Calculations on Sn3CGe2 (space group I-4m2) with MACE-MPA-0 (machine-learned potential) yield a volume of 24 Å³ per atom.

With BEEF-vdW, we obtain for PbCs₂Cl₂At₂ (space group I4/mmm) (at 3 GPa) a volume of 41 Å³ per atom.